DFT results

formula; system; functional; remark; Si–O bond length [Å]; shortest Si-C bond distance [Å]; maximum bond distance r_max(Si–C) [Å]; surface–adsorbate Si–O bond length [Å]
α-cristobalite SiO2(101) with 2.4 OSiMe3 and 2.4 OH per nm²; "surface Si atom (bonded to O and 2 C, and to O of the adsorbate; 1.2 Å below the adsorbate-free surface's top heavy atom) beside reacted COS (turned into C2H3OS (with CH3 from the slab, on Si)), coverage 0.61 per nm²"; r²SCAN+rVV10; "one of several forms of this termination; other products may be lower"; 1.63; 1.84; 1.85; 1.71